1. third intermediate in the aqueous cleavage of the B-N bond of B(NH2)(OH)-NHB(NH2)2 (a cluster model of boron nitride) by water (helped by H3PO4), 3 further explicit waters, etchant at 1 mol/L, associative path; at this point: adduct: B3LYP-D4/C-PCM d(B–N) for the bond to the leaving group 1.630 Å